TaTi2 in Fd-3m by optB88-vdW => ΔEf 0.2 eV atom⁻¹